First-principles data

* Ni at the Σ5 (210)[001] symmetric tilt grain boundary of Cu (fcc), 1.17 solute atoms/nm²: DFT-PBEsol (remark: the same calculation in r2SCAN missed its lab check; the solute's site lies off the boundary plane) impurity segregation energy at its preferred segregation site, relative to its preferred site in bulk copper (negative if bound) 0.01 eV
* amorphous InGaZnO4 of low density (4.75 g/cm³), O atom (bonded to 1 In, 1 Ga and 1 Zn at 1.78 to 2.14 Å), defect-free, quenched sample 5: LAK on r²SCAN geometries (remark: such values missed their lab check; a learned potential made the glass; the sign means little, as η is near 1) C_Q(¹⁷O) 3.44 MHz
* a-WO3 with 4.1 OH/nm² (W native oxide model), reaction [C4H9S]* + MoCl5 → Cl* + [C4H9S]MoCl4 at a full inhibitor layer of butanethiol (bound by BuSH + OH* → C4H9S* + H2O; 4.1 per nm²), 1.46 nm² surface unit cell: r²SCAN+rVV10 (remark: not checked against measurements; a lower path may exist; an unconfirmed saddle; one patch of a glass that a learned potential made) transition-state level, with the zero of energy at the separated reactants 0.30 eV, ΔE‡ (from the adsorbed state) 0.97 eV
* unsupported 5-cation-layer (111) slab cleaved from ferroelectric o-Hf0.5Zr0.5O2 (Pca21), polar axis c, Hf and Zr in alternate planes, with 1 × (3 O replaced by 2 N) on each face per 45 Å² cell: one-shot HSE06 on r²SCAN+rVV10 orbitals and geometries (remark: not checked against measurements) E(parent bulk) − E(monoclinic P21/c bulk) 66.1 meV per cation, shift in bulk-based ionization potential from the bare-slab value (averaged over both surfaces) -0.75 eV